Computed values

With RPBE ΔSCF on r2SCAN+rVV10 geometries, we obtain for a Cl atom (bonded to Al, and to W of the surface) of intact adsorbed AlMe2Cl on bare W(110) (coverage 0.88 per nm²) (remark: its lab check passed, but had no case like this; at best metastable, as a reacted form is lower) a Cl 2p3/2 binding energy (referenced to the Fermi level, calibrated to one measured line) of 198.98 eV. Calculations on a Cl atom (bonded to 4 Cu of the surface) of the adsorbed product of the step WCl5 → WCl4* + Cl* on bare (100)-oriented copper surface (coverage 0.99 per nm²) with RPBE ΔSCF on r2SCAN+rVV10 geometries (remark: its lab check passed, but had no case like this; may be in another magnetic state; the product may have lower forms) yield a Cl 2p3/2 binding energy (referenced to the Fermi level, calibrated to one measured line) of 198.54 eV. Calculations on a Cl atom (bonded to Nb, and to Hf of the surface; Cl-Nb 2.58 Å, Cl-surface Hf 2.81 Å) of intact adsorbed NbCl5 on hydroxylated m-HfO<sub>2</sub>(-111) slab with 2.3 singly coordinated and 2.3 bridge-bonded OH groups per nm² of surface (coverage 0.76 per nm²) with PBEsol ΔSCF on r2SCAN+rVV10 geometries (remark: its lab check passed, but had no case like this; a bond of the surface opens) yield a binding energy E<sub>b</sub> of the chlorine 2p3/2 level with respect to the vacuum level of the surface without adsorbates (calibrated to one measured line) of 203.66 eV. Calculations on a Cl atom (in Cl3Mo; bonded to Mo) of reacted MoCl5 (split into Cl3Mo (on Si) and 2 × Cl (on Si)) on pristine p(2×2)-reconstructed Si(100) with buckled dimers (coverage 0.85 per nm²) with PBEsol ΔSCF on r2SCAN+rVV10 geometries (remark: its lab check passed, but had no case like this; other products may be lower) yield a binding energy E<sub>b</sub> of the chlorine 2p3/2 level with respect to the vacuum level of the surface without adsorbates (calibrated to one measured line) of 203.00 eV. With RPBE ΔSCF on r2SCAN+rVV10 geometries, we obtain for a Cl atom (bonded to W; Cl-W 2.27 Å; one of 2 alike) of intact adsorbed WCl5 on p(2×1)-O/Mo(110) (0.5 ML, threefold hollow) (coverage 0.89 per nm²) (remark: its lab check passed, but had no case like this; partly dissociated, with a bond stretched by over 18%; at best metastable, as a reacted form is lower; may include a change of magnetic state) a Cl 2p3/2 binding energy (referenced to the Fermi level, calibrated to one measured line) of 198.11 eV. With r2SCAN ΔSCF on r2SCAN+rVV10 geometries, we obtain for a Cl atom (in ClZr; bonded to Zr) of the adsorbed product of the step O-H* + (O)2ZrCl2* → (O)3ZrCl* + HCl (earlier: ZrCl4 binds at O-H and loses Cl as HCl, then the grafted group loses Cl as HCl to another O-H) on hydroxylated α-Al2O3(0001), with 15.3 bridging OH per nm² (coverage 0.73 per nm²) (remark: its lab check passed, but had no case like this; the product may have lower forms) a binding energy E<sub>b</sub> of the chlorine 2p3/2 level with respect to the vacuum level of the surface without adsorbates (calibrated to one measured line) of 202.83 eV. With PBEsol ΔSCF on r2SCAN+rVV10 geometries, we obtain for a Cl atom (bonded to B, and to Si of the surface; one of 2 alike) of intact adsorbed BCl3 on clean β-Si<sub>3</sub>N<sub>4</sub>(10-10) surface (coverage 0.76 per nm²) (remark: its lab check passed, but had no case like this; at best metastable, as a reacted form is lower; a bond of the surface opens) a binding energy E<sub>b</sub> of the chlorine 2p3/2 level with respect to the vacuum level of the surface without adsorbates (calibrated to one measured line) of 207.00 eV. Calculations on a Cl atom (bonded to B) of intact adsorbed BCl3 on F-covered AlN(0001) (3 F per 4 topmost Al) (coverage 1.00 per nm²) with PBEsol ΔSCF on r2SCAN+rVV10 geometries (remark: its lab check passed, but had no case like this; the slab has an unscreened polarization field; the slab's own field lowers the top's lines by roughly 0.55 eV against the substrate's; a bond of the surface opens) yield a binding energy E<sub>b</sub> of the chlorine 2p3/2 level with respect to the vacuum level of the surface without adsorbates (calibrated to one measured line) of 205.92 eV. With r2SCAN ΔSCF on r2SCAN+rVV10 geometries, we obtain for a Cl atom (in Cl2HSi; bonded to Si; accepting an H bond from O; one of 2 alike) of reacted SiHCl3 (split into Cl2HSi (on O) and Cl (on La)) on hydroxyl-covered hexagonal La<sub>2</sub>O<sub>3</sub>(0001) bearing 10.0 OH groups per square nanometer (coverage 0.83 per nm²) (remark: its lab check passed, but had no case like this; one of several forms of this termination; the surface is metastable, as it has a lower form; other products may be lower; a little less sure, as it converged slowly) a binding energy E<sub>b</sub> of the chlorine 2p3/2 level with respect to the vacuum level of the surface without adsorbates (calibrated to one measured line) of 204.01 eV. With RPBE ΔSCF on r2SCAN+rVV10 geometries, we obtain for a Cl atom (bonded to 3 Co of the surface; one of 2 alike) of reacted SOCl2 (split into S (on Co), O (on Co) and 2 × Cl (on Co)) on bare (0001)-oriented cobalt surface (coverage 1.19 per nm²) (remark: other products may be lower) a Cl 2p3/2 binding energy (referenced to the Fermi level, calibrated to one measured line) of 198.63 eV. Calculations on a Cl atom (bonded to As of the surface) of reacted ClF3 (split into Cl (on As), F (on As) and 2 × F (on Ga)) on bare, unpassivated (110) GaAs (coverage 0.74 per nm²) with r2SCAN ΔSCF on r2SCAN+rVV10 geometries (remark: its lab check passed, but had no case like this; other products may be lower) yield a binding energy E<sub>b</sub> of the chlorine 2p3/2 level with respect to the vacuum level of the surface without adsorbates (calibrated to one measured line) of 203.57 eV. Calculations on a Cl atom (in Cl4Ta; bonded to Ta, and to In of the surface; Cl-Ta 2.85 Å, Cl-surface In 2.52 Å) of reacted TaCl5 (split into Cl4Ta (on In and O) and Cl (on In)) on In<sub>2</sub>O<sub>3</sub>(111) (bixbyite, clean surface) (coverage 0.56 per nm²) with HSE06 ΔSCF on r2SCAN+rVV10 geometries (remark: its lab check passed, but had no case like this; other products may be lower) yield a binding energy E<sub>b</sub> of the chlorine 2p3/2 level with respect to the vacuum level of the surface without adsorbates (calibrated to one measured line) of 203.44 eV. Calculations on a Cl atom (bonded to 2 Zn of the surface) of reacted ZrCl4 (split into Cl3F2Zr (with F2 from the slab, on O and Zn) and Cl (on Zn)) on fluorinated wurtzite ZnO(10-10), with 11.9 F per nm² (coverage 0.75 per nm²) with HSE06 ΔSCF on r2SCAN+rVV10 geometries (remark: its lab check passed, but had no case like this; the surface is metastable, as it has a lower form; other products may be lower) yield a binding energy E<sub>b</sub> of the chlorine 2p3/2 level with respect to the vacuum level of the surface without adsorbates (calibrated to one measured line) of 205.86 eV. With PBEsol ΔSCF on r2SCAN+rVV10 geometries, we obtain for a Cl atom (in Cl2Zr; bonded to Zr) of the adsorbed product of the step O-H* + O-ZrCl3* → (O)2ZrCl2* + HCl (earlier: ZrCl4 binds at O-H and loses Cl as HCl) on amorphous InGaZnO4 with 6.9 OH per nm² (coverage 0.86 per nm²) (remark: its lab check passed, but had no case like this; one small patch, and a learned potential made the glass; the surface is metastable, as it has a lower form; the product may have lower forms) a binding energy E<sub>b</sub> of the chlorine 2p3/2 level with respect to the vacuum level of the surface without adsorbates (calibrated to one measured line) of 202.69 eV. Calculations on a Cl atom (in Cl3Si; bonded to Si, and to Pd of the surface) of reacted SiHCl3 (split into Cl3Si (on Pd) and H (on Pd)) on bare (111)-oriented palladium surface (coverage 0.95 per nm²) with r2SCAN ΔSCF on r2SCAN+rVV10 geometries (remark: its lab check passed, but had no case like this; other products may be lower) yield a Cl 2p3/2 binding energy (referenced to the Fermi level, calibrated to one measured line) of 198.19 eV. Calculations on a Cl atom (bonded to Mg of the surface) of the adsorbed product of the step TiCl4 → TiCl3* + Cl* on bare, unpassivated (100) MgO (coverage 0.71 per nm²) with HSE06 ΔSCF on r2SCAN+rVV10 geometries (remark: its lab check passed, but had no case like this; the product may have lower forms) yield a binding energy E<sub>b</sub> of the chlorine 2p3/2 level with respect to the vacuum level of the surface without adsorbates (calibrated to one measured line) of 200.78 eV. Calculations on a Cl atom (bonded to Ta; Cl-Ta 2.26 Å) of intact adsorbed TaCl5 on H/Si<sub>0.5</sub>Ge<sub>0.5</sub>(100)-(2×1) with two H per dimer, one on each atom (coverage 0.82 per nm²) with r2SCAN ΔSCF on r2SCAN+rVV10 geometries (remark: its lab check passed, but had no case like this; one random arrangement of the alloy) yield a binding energy E<sub>b</sub> of the chlorine 2p3/2 level with respect to the vacuum level of the surface without adsorbates (calibrated to one measured line) of 204.38 eV. Calculations on a Cl atom (in ClMoO2; bonded to Mo, and to Y of the surface) of reacted MoO2Cl2 (split into ClMoO2 (on O and Y) and Cl (on Y)) on hydroxylated cubic bixbyite Y<sub>2</sub>O<sub>3</sub>(111) (3.1 bridging OH/nm²) (coverage 0.52 per nm²) with r2SCAN ΔSCF on r2SCAN+rVV10 geometries (remark: its lab check passed, but had no case like this; other products may be lower) yield a binding energy E<sub>b</sub> of the chlorine 2p3/2 level with respect to the vacuum level of the surface without adsorbates (calibrated to one measured line) of 202.62 eV. Calculations on a Cl atom (bonded to Mo, and to 3 Ta of the surface; one of 4 alike) of intact adsorbed MoCl5 on bare (110)-oriented tantalum surface (coverage 0.81 per nm²) with PBEsol ΔSCF on r2SCAN+rVV10 geometries (remark: its lab check passed, but had no case like this; at best metastable, as a reacted form is lower) yield a Cl 2p3/2 binding energy (referenced to the Fermi level, calibrated to one measured line) of 200.03 eV. Calculations on a Cl atom (in Cl4W; bonded to W) of reacted WCl6 (split into Cl4W (on O and Ru) and 2 × Cl (on Ru)) on Ru(0001)-(2×2) with 0.25 ML of O in hcp sites (coverage 0.99 per nm²) with r2SCAN ΔSCF on r2SCAN+rVV10 geometries (remark: its lab check passed, but had no case like this; other products may be lower) yield a Cl 2p3/2 binding energy (referenced to the Fermi level, calibrated to one measured line) of 197.79 eV. With HSE06 ΔSCF on r2SCAN+rVV10 geometries, we obtain for a Cl atom (bonded to C of the surface) of reacted SiCl4 (split into Cl3Si (on C) and Cl (on C)) on symmetrically dimerized bare diamond(100)(2×1) surface (coverage 0.99 per nm²) (remark: its lab check passed, but had no case like this; other products may be lower) a binding energy E<sub>b</sub> of the chlorine 2p3/2 level with respect to the vacuum level of the surface without adsorbates (calibrated to one measured line) of 205.07 eV. Calculations on a Cl atom (bonded to Si, and to Ta of the surface; one of 2 alike) of intact adsorbed SiH2Cl2 on bare cubic TaN(100), distorted (coverage 0.65 per nm²) with PBEsol ΔSCF on r2SCAN+rVV10 geometries (remark: its lab check passed, but had no case like this; the thin slab distorts; the surface is metastable, as it has a lower form; the slab is probably too thin, so it may be 0.4 eV off; at best metastable, as a reacted form is lower) yield a Cl 2p3/2 binding energy (referenced to the Fermi level, calibrated to one measured line) of 199.76 eV. With HSE06 ΔSCF on r2SCAN+rVV10 geometries, we obtain for a Cl atom (in Cl3Hf; bonded to Hf; one of 2 alike) of reacted HfCl4 (split into Cl3Hf (on F and Ga) and Cl (on Ga)) on fluorinated β-Ga2O3(010), with 2.9 terminal F and 8.7 bridging F per nm² (coverage 0.73 per nm²) (remark: its lab check passed, but had no case like this; the surface is metastable, as it has a lower form; other products may be lower) a binding energy E<sub>b</sub> of the chlorine 2p3/2 level with respect to the vacuum level of the surface without adsorbates (calibrated to one measured line) of 205.14 eV. Calculations on a Cl atom (bonded to 3 Pt of the surface) of the adsorbed product of the step TiCl4 → TiCl3* + Cl* on bare (111)-oriented platinum surface (coverage 0.94 per nm²) with r2SCAN ΔSCF on r2SCAN+rVV10 geometries (remark: its lab check passed, but had no case like this; the program warned about the relaxation's electronic state; the product may have lower forms) yield a Cl 2p3/2 binding energy (referenced to the Fermi level, calibrated to one measured line) of 198.41 eV.